DFT results

compound; symmetry; system; method; remark; binding energy (positive if they attract) [eV]
copper (Cu); Fm3̄m; Ag-Cl complex formed by replacing two Cu atoms with one Ag and one Cl, 108-site supercell, 3.50 Å apart, on lattice sites 3.57 Å apart, sharing 4 host neighbours; PBEsol on rescaled r2SCAN geometries; the same calculation in r2SCAN missed its lab check on indium's pairs in Cu and Ag; 0.039